Task: estimate the r²SCAN+rVV10 result for C6H5F in #96.
Answer: calculated E_gap 4.53 eV

Q: What does r2SCAN give for Nb2Pd2Pt in #71?
A: The stiffness matrix element C11 is 409 GPa, the stiffness matrix element C12 is 169 GPa, the stiffness matrix element C13 is 107 GPa, the stiffness matrix element C22 is 348 GPa, the stiffness matrix element C23 is 196 GPa and the stiffness matrix element C33 is 351 GPa.

Task: estimate the r²SCAN+rVV10 result for NpSb in #123.
Answer: interband ε_2 at 0.5 eV 49, interband ε_2 at 0.75 eV 31, interband ε_2 at 1 eV 24, interband ε_2 at 1.25 eV 19, interband ε_2 at 1.5 eV 14 and interband ε_2 at 2 eV 14

Task: estimate the r2SCAN result for Hf2ZrB6 in #191.
Answer: N_5d(E_F) of Hf in states/(eV·Hf atom) 0.17, N_4d(E_F) of Zr in states/(eV·Zr atom) 0.19 and N_2p(E_F) of B in states/(eV·B atom) 0.032